Computed values

Crystal	Space group	Functional	Incompressibility [GPa]
trigonal CaSbAsO6	P312	MACE-MPA-0+D3(BJ) (machine-learned potential)	119
hexagonal TiMoN2	P-6m2	MACE-MPA-0 (machine-learned potential)	347